HISS+SOC gives a Sc2Zr2N3(0 0 1) slab (C2/m) (film 5.4 angstroms in thickness) a calculated band gap of 0.0 eV.